Computed values

crystal; space group; case; theory; remark; γ_surf [J/m²]
monoclinic Li3In17N18; Pm, no. 6; (1 1 0) surface; r²SCAN; -; 1.46
hexagonal TiBeGa; P6_3/mmc, no. 194; (0001) surface; r²SCAN; -; 2.05
tetragonal Pb3Hf5Si8O32; P-4m2, no. 115; (1 0 0) surface; r2SCAN+rVV10; -; 1.21
monoclinic NdYB2N4; C2, no. 5; (2 0 -3) surface; r²SCAN; -; 1.50
tetragonal Zr2TiSi; P4_2/n, no. 86; (2 0 1) surface; r²SCAN; -; 1.90
Pd7Se4; P21212; (101) surface; r²SCAN; perhaps lowered by a distortion; 0.87
tetragonal NiPt6Al; P4/mmm, no. 123; (1 1 3) surface; r²SCAN; -; 1.81
orthorhombic SnNbO4; Cmmm, no. 65; (2 2 1) surface; r2SCAN+rVV10; -; 0.48
orthorhombic Zn2ScTi2TaO10; Pbcm, no. 57; (1 2 0) surface; r²SCAN; -; 0.91
rhombohedral NaSr7Ir4Nb4O24; R3, no. 146; (2-1-13) surface; r²SCAN; -; 1.47
monoclinic K3SbO4; P2/c, no. 13; (0 2 1) surface; r2SCAN+rVV10; -; 0.55
tetragonal WNi9Zn2; I4/mmm, no. 139; (0 0 1) surface; r²SCAN; -; 2.00
CsY3Te4; R-3m; (0001) surface; r2SCAN+rVV10; -; 0.44
Ni2Pt7; Immm; (019) surface; r²SCAN; -; 1.63
trigonal CaBi2O6; P-31m, no. 162; (0001) surface; r²SCAN; perhaps lowered by a distortion; 1.41
tetragonal Nb3Ga; P4/mmm, no. 123; (2 2 1) surface; r²SCAN; -; 2.07
orthorhombic TiRu4Al5; Cmmm, no. 65; (1 0 0) surface; r²SCAN; -; 1.41
monoclinic Y5Ta2O12; C2/m, no. 12; (0 0 1) surface; r2SCAN+rVV10; -; 1.42
orthorhombic HoErReB6; Pbam, no. 55; (2 3 1) surface; r2SCAN+rVV10; -; 2.82
tetragonal PbYO; P4/nmm, no. 129; (1 0 1) surface; r²SCAN; -; 0.80
hexagonal YNi2Zn3; P6/mmm, no. 191; (10-10) surface, non-spin-polarized; r²SCAN; -; 1.48
tetragonal Ta5C4; I4/mmm, no. 139; (0 0 1) surface; r²SCAN; -; 1.50
orthorhombic LiPt5Cu3; Pmmm, no. 47; (1 0 0) surface; r²SCAN; -; 1.72
tetragonal TaVO4; I4_1md, no. 109; (1 0 0) surface; r2SCAN+rVV10; -; 1.17